Calculations on an O atom (bonded to O, and to Ru of the surface) of intact adsorbed O3 on (2×2)-O/Ru(0001) (0.25 ML, hcp hollow) (surface concentration Γ = 0.99 nm⁻²) with r²SCAN ΔSCF on r²SCAN+rVV10 geometries (remark: at best metastable, as a reacted form is lower) yield a core-level O 1s binding energy (from the Fermi level, calibrated to one measured line) of 530.83 eV.
Calculations on an O atom (in Cl2MoO; bonded to Mo, and to Al of the surface) of the adsorbed product of the step MoO2Cl2 → MoOCl2* + O* on clean Al(111) surface (surface concentration Γ = 0.91 nm⁻²) with PBEsol ΔSCF on r²SCAN+rVV10 geometries (remark: its lab check passed, but had no case like this; the product may have lower forms) yield a core-level O 1s binding energy (from the Fermi level, calibrated to one measured line) of 530.51 eV.
With r²SCAN ΔSCF on r²SCAN+rVV10 geometries, we obtain for a surface O atom (bonded to 2 Hf, and to Ta of the adsorbate; 0.6 Å below the adsorbate-free surface's top heavy atom) beside intact adsorbed TaCl5 on hydroxylated monoclinic HfO2(-111), with 2.3 terminal OH and 2.3 bridging OH per nm² (coverage 0.76 per nm²) (remark: its lab check passed, but had no case like this; a bond of the surface opens) a core-level O 1s binding energy (from the vacuum level of the adsorbate-free surface, calibrated to one measured line) of 535.89 eV, a core-level O 1s binding-energy shift (relative to the substrate's own line) of 0.68 eV, an initial-state part of the O 1s shift (relative to the substrate's own line) of 0.78 eV and a final-state (screening) part of the O 1s shift (relative to the substrate's own line) of -0.10 eV.
Calculations on a surface O atom (bonded to Zr, and to Hf of the adsorbate; 0.4 Å above the adsorbate-free surface's top heavy atom) beside the adsorbed product of the step O-H* + O-Hf(C5H5)(NMe2)2* → (O)2Hf(C5H5)(NMe2)* + HNMe2 (earlier: HfCp(NMe2)3 binds at O-H and loses NMe2 as HNMe2) on hydroxylated monoclinic ZrO2(-111) surface (4.5 bridging OH/nm²) (surface concentration Γ = 0.75 nm⁻²) with PBEsol ΔSCF on r²SCAN+rVV10 geometries (remark: its lab check passed, but had no case like this; the product may have lower forms) yield a core-level O 1s binding energy (from the vacuum level of the adsorbate-free surface, calibrated to one measured line) of 534.42 eV and a core-level O 1s binding-energy shift (relative to the substrate's own line) of -0.41 eV.
Calculations on an O atom (in C2F3O2; bonded to C, and to Si of the surface) of the adsorbed product of the step OH* + CF3COOH → O2CCF3* + H2O on amorphous SiO2 with 4.1 OH per nm² (coverage 0.69 per nm²) with PBEsol ΔSCF on r²SCAN+rVV10 geometries (remark: its lab check passed, but had no case like this; one small patch, and a learned potential made the glass; the surface is metastable, as it has a lower form; the product may have lower forms) yield a core-level O 1s binding energy (from the vacuum level of the adsorbate-free surface, calibrated to one measured line) of 539.75 eV and a core-level O 1s binding-energy shift (relative to the substrate's own line) of 1.59 eV.
With RPBE ΔSCF on r²SCAN+rVV10 geometries, we obtain for an O atom (in C2F3O; bonded to C, and to Si of the surface) of reacted CF3COOH (split into OH (on Si) and C2F3O (on Ni and Si)) on bare NiSi(010), in the setting Pnma, whose b is the shortest axis (coverage 0.89 per nm²) (remark: its lab check passed, but had no case like this; the thin slab distorts; the surface is metastable, as it has a lower form; other products may be lower) a core-level O 1s binding energy (from the Fermi level, calibrated to one measured line) of 531.28 eV.
With HSE06 ΔSCF on r²SCAN+rVV10 geometries, we obtain for a surface O atom (bonded to H and 2 Al; donating an H bond to O; 3.3 Å below the adsorbate-free surface's top heavy atom) beside reacted XeF2 (split into Xe (with no bond to the surface) and 2 × F (on Al)) on amorphous Al2O3 with 7.2 OH per nm² (coverage 0.90 per nm²) (remark: its lab check passed, but had no case like this; one small patch, and a learned potential made the glass; the surface is metastable, as it has a lower form; other products may be lower) a core-level O 1s binding energy (from the vacuum level of the adsorbate-free surface, calibrated to one measured line) of 536.83 eV and a core-level O 1s binding-energy shift (relative to the substrate's own line) of 0.84 eV.
Calculations on a surface O atom (bonded to 3 Ir, and to Zr of the adsorbate; 0.2 Å above the adsorbate-free surface's top heavy atom) beside intact adsorbed ZrCp(NMe2)3 on p(2×2)-O/Ir(111) (0.25 ML, fcc hollow) (surface concentration Γ = 0.98 nm⁻²) with PBEsol ΔSCF on r²SCAN+rVV10 geometries (remark: its lab check passed, but had no case like this) yield a core-level O 1s binding energy (from the Fermi level, calibrated to one measured line) of 530.49 eV.